{"compound": "ZnCuAgSiTe₄", "space_group": "Pc, No. 7", "method": "r2SCANh", "theoretical smallest direct gap [eV]": 1.78, "ρ_calc [g cm⁻³]": 5.72, "energy relative to the most stable decomposition products [meV per atom]": -6}
{"compound": "Re₂VTi", "space_group": "Fm3̄m, No. 225", "method": "r2SCAN, for the best-conducting or the mean polarisation", "remark": "above a zero of ε1 at 1.24 eV that is too damped to count", "energy of the lowest-lying plasmon mode for the most conducting or the mean polarization [eV]": 12.93}